(10-10) TiMoC2 surface in P6_3/mmc, no. 194
functional: r²SCAN
vacuum work function: 4.11 eV